crystal & space group & method & result \\
\hline
sodium magnesium manganese oxide (Na3MgMn2O6) & P1, No. 1 & r2SCAN+U & electron m* at 15° relative to [1−10] 2.5 m₀; electron m* at 15° relative to [10−1] 3.9 m₀ \\
VTc2O8 & C2/m & r2SCAN+rVV10 & m_n* at 3° to the bc-plane normal 0.63 m₀; effective electron mass in the b direction 0.94 m₀; m_e* at 3° from c 22 m₀ \\
potassium barium protactinium oxide (K4Ba3PaO8) & C2/m, No. 12 & r2SCAN & m_n* at 9° to the bc-plane normal 0.71 m₀; effective electron mass in the b direction 8.2 m₀; m_e* at 9° from c 14 m₀ \\
sodium holmium erbium sulfide (Na3Ho2ErS6) & C2/m, No. 12 & r2SCAN & effective electron mass in the a direction 0.48 m₀; effective electron mass in the b direction 0.48 m₀; effective electron mass along c* 0.72 m₀ \\
Ga2Al2GeO8 & C2/m, No. 12 & r2SCAN & effective electron mass in the b direction 0.30 m₀; electron mass 5° off the ab-plane normal 0.36 m₀; electron effective mass in a direction tilted 5 degrees from the a axis 0.39 m₀ \\
actinium platinum oxide (Ac2PtO4) & Cmce, No. 64 & r2SCAN & effective electron mass in the b direction 1.5 m₀; electron mass parallel to the c-axis 1.5 m₀ \\
Li5BiSi2O8 & C2, No. 5 & r2SCAN & effective electron mass in the b direction 0.68 m₀; effective electron mass in the a direction 0.76 m₀ \\
Ba2FeScAsO3 & P4/nmm, No. 129 & r2SCAN & effective mass of electrons in the (001) plane 0.84 m₀ \\